* a-Si$_3$N$_4$ surface at coverages of 4.3 nm⁻² for NH$_2$ and 4.3 nm⁻² for NH, surface Si atom (bonded to 4 N, and to O of the adsorbate; 1.7 Å below the adsorbate-free surface's top heavy atom) beside intact adsorbed MeCHO, surface coverage 0.86 nm⁻²: r2SCAN ΔSCF on r2SCAN+rVV10 geometries (remark: its lab check passed, but had no case like this; one small patch, and a learned potential made the glass; the surface is metastable, as it has a lower form; at best metastable, as a reacted form is lower) Si 2p3/2 binding energy (referenced to the vacuum level of the adsorbate-free surface, calibrated to one measured line) 105.40 eV, ΔBE(Si 2p3/2) vs. the substrate peak 0.17 eV, Si 2p3/2 CLS in the initial-state approximation, relative to the substrate peak 0.14 eV, final-state component of the Si 2p3/2 CLS (referenced to the substrate line) 0.03 eV
* H–Si(100)(2×1) with one Si–H bond per dimer atom, surface Si atom (bonded to H and 2 Si, and to Al of the adsorbate; 0.2 Å above the adsorbate-free surface's top heavy atom) beside reacted AlMe2(OiPr) (inserted into a surface Si-Si bond), surface coverage 0.85 nm⁻²: r2SCAN ΔSCF on r2SCAN+rVV10 geometries (remark: its lab check passed, but had no case like this; other products may be lower) Si 2p3/2 binding energy (referenced to the vacuum level of the adsorbate-free surface, calibrated to one measured line) 103.51 eV, ΔBE(Si 2p3/2) vs. the substrate peak -0.34 eV, Si 2p3/2 CLS in the initial-state approximation, relative to the substrate peak -0.66 eV, final-state component of the Si 2p3/2 CLS (referenced to the substrate line) 0.32 eV
* bare NiSi(010), in the setting Pnma, whose b is the shortest axis, surface Si atom (bonded to 4 Ni and Si, and to F of the adsorbate; 0.1 Å above the adsorbate-free surface's top heavy atom) beside reacted BF3 (split into BF2 (on Si) and F (on Si)), coverage 0.89 per nm²: RPBE ΔSCF on r2SCAN+rVV10 geometries (remark: its lab check passed, but had no case like this; the thin slab distorts; the surface is metastable, as it has a lower form; other products may be lower) binding energy of the Si 2p3/2 photoemission line (zero at the Fermi level, calibrated using one measured line) 100.08 eV, ΔBE(Si 2p3/2) vs. the substrate peak 0.41 eV
* (111)-oriented CoSi$_2$ with a bare surface ending in the atomic planes Si, Co, Si, surface Si atom (bonded to 3 Co and 3 Si, and to Br of the adsorbate; level with the adsorbate-free surface's top heavy atom) beside reacted HBr (split into Br (on Co and Si) and H (on Co)), surface coverage 0.91 nm⁻²: PBEsol ΔSCF on r2SCAN+rVV10 geometries (remark: its lab check passed, but had no case like this; other products may be lower) binding energy of the Si 2p3/2 photoemission line (zero at the Fermi level, calibrated using one measured line) 99.62 eV, ΔBE(Si 2p3/2) vs. the substrate peak 0.05 eV
* bare α-Al$_2$O$_3$ (0001) substrate, Si atom (in C3H9Si; bonded to 3 C, and to O of the surface) of the adsorbed product of the step SiMe3(NMe2) → SiMe3* + NMe2*, surface coverage 0.73 nm⁻²: HSE06 ΔSCF on r2SCAN+rVV10 geometries (remark: its lab check passed, but had no case like this; the product may have lower forms) Si 2p3/2 binding energy (referenced to the vacuum level of the adsorbate-free surface, calibrated to one measured line) 105.39 eV
* clean (001) face of TiSi$_2$ in the C54 structure, surface Si atom (bonded to 2 Si and 3 Ti, and to C of the adsorbate; 0.3 Å above the adsorbate-free surface's top heavy atom) beside reacted GaEt3 (split into C4H10Ga (on Si and Ti) and C2H5 (on Si and Ti)), surface coverage 0.64 nm⁻²: PBEsol ΔSCF on r2SCAN+rVV10 geometries (remark: its lab check passed, but had no case like this; the thin slab distorts; the surface is metastable, as it has a lower form; other products may be lower) binding energy of the Si 2p3/2 photoemission line (zero at the Fermi level, calibrated using one measured line) 99.48 eV, ΔBE(Si 2p3/2) vs. the substrate peak 0.32 eV
* dehydrated a-SiO$_2$ (strained, exposed Si sites, 1.4 free OH nm⁻²), surface Si atom (bonded to 5 O; 2.0 Å below the adsorbate-free surface's top heavy atom) beside reacted SiPh(OMe)3 (split into C8H11O2Si (on O) and CH3O (on Si)), surface coverage 0.69 nm⁻²: HSE06 ΔSCF on r2SCAN+rVV10 geometries (remark: its lab check passed, but had no case like this; one small patch, and a learned potential made the glass; the surface is metastable, as it has a lower form; other products may be lower) Si 2p3/2 binding energy (referenced to the vacuum level of the adsorbate-free surface, calibrated to one measured line) 109.65 eV, ΔBE(Si 2p3/2) vs. the substrate peak 0.80 eV
* Cu(111) (clean surface), Si atom (in ClH2Si; bonded to 2 H and Cl, and to 3 Cu of the surface) of the adsorbed product of the step SiH2Cl2 → SiH2Cl* + Cl*, surface coverage 1.14 nm⁻²: r2SCAN ΔSCF on r2SCAN+rVV10 geometries (remark: its lab check passed, but had no case like this; the product may have lower forms) binding energy of the Si 2p3/2 photoemission line (zero at the Fermi level, calibrated using one measured line) 100.26 eV